Simulation summary

Compound, Space group, Theory, Average of the 12 shortest interatomic distances from the P site [Å]
K3Ba6SbP2O3, C2/m, HSE, 3.708